DFT results

r2SCAN run on B9 Cr2 Mn7 Si2 (Cmcm, No. 63) finished: formation energy = -0.38 eV per atom
r2SCAN run on Cu3 Ga3 Ir7 Li3 Sb4 Ti7 (R3, No. 146) finished: formation energy = -0.66 eV per atom